compound, symmetry, system, theory, remark, result
La2GeSi2, Cmcm, -, r2SCAN+rVV10, -, ΔE_f -0.82 eV atom⁻¹
Al3Cr, I4/mmm, -, r²SCAN, -, "largest local moment 2.74 μ_B; saturation magnetic polarisation J_s 0.00 T; magnitude of the spin polarisation of the Fermi-level density of states 0.00 %; lowest energy among non-FM spin configurations, referenced to FM -198 meV per magnetic atom"
Nb2ScO6, P4_2/mnm, -, r2SCAN0, -, total magnetic moment per atom 0.11 Bohr magnetons per atom
HfS3, P2_1/m, -, "HSE06, on the structure from r2SCAN+rVV10, of the electrons alone, at long wavelengths", -, birefringence at the HSE06 level 0.444; index of refraction calculated with HSE06 2.522
AlCdCuTe3, C222_1, temperature: 300, r²SCAN, -, lattice contribution to the c-axis thermal conductivity at 300 K from Boltzmann transport theory at the r2SCAN level 4.99 W/m·K
LiKTe, P4/nmm, -, r²SCAN, -, shear modulus μ 13 GPa; elastic modulus 32 GPa
LiMnVO4, Cmcm, -, r2SCAN+U, -, bulk modulus 100 GPa
BiTl2Au, Cmcm, -, r2SCAN+rVV10, -, atomic volume 28.8 Å3/atom
GeSe2, Fd-3m, temperature: 300, Boltzmann equation in the hybrid HSE06, k-mesh untested, "direction-averaged lattice thermal conductivity κ_lat at 300 K from the HSE06 phonon BTE 2.26 W/m·K; min. principal κ_L (300 K, BTE, HSE06) 2.26 W/m·K; ratio of largest to smallest principal lattice thermal conductivity at 300 K from the phonon Boltzmann equation at the HSE06 level 1.00"
Ga4ZnCu, Pmma, -, r²SCAN, -, D_calc 7.00 g/cm^3; energy above the convex hull of competing phases 55 meV per atom; cohesive energy of the solid 2.78 eV atom⁻¹; density of states at the Fermi energy 0.28 per eV per atom
Sr3AsP, Pnma, temperature: 300, r²SCAN, -, "lattice contribution to the thermal conductivity at 300 K, maximized over direction (Boltzmann equation, r2SCAN functional) 2.32 W/m·K; isotopically pure average lattice thermal conductivity at 300 K (r2SCAN, BTE) 1.69 W/m·K; 4-phonon to total scattering rate ratio for heat-carrying modes (phonon BTE, r2SCAN, 300 K) 8.9 %; Λ at κ_cum/κ_L = 0.5 (r2SCAN phonon BTE, 300 K) 13.2 nm; κ_lat along the a axis at 300 K from the phonon Boltzmann equation in r2SCAN 1.61 W/m·K; component of the lattice thermal conductivity tensor along b at 300 K (DFT-r2SCAN, BTE) 2.32 W/m·K"
PtZnO3, R-3, -, r2SCAN+rVV10, -, "κ_lat along the a axis at 300 K from the phonon Boltzmann equation in r2SCAN 15.50 W/m·K; component of the lattice thermal conductivity tensor along b at 300 K (DFT-r2SCAN, BTE) 15.50 W/m·K; lattice contribution to the c-axis thermal conductivity at 300 K from Boltzmann transport theory at the r2SCAN level 8.38 W/m·K; Λ at κ_cum/κ_L = 0.5 (r2SCAN phonon BTE, 300 K) 62.5 nm; isotopically pure average lattice thermal conductivity at 300 K (r2SCAN, BTE) 13.31 W/m·K; 4-phonon to total scattering rate ratio for heat-carrying modes (phonon BTE, r2SCAN, 300 K) 11.9 %"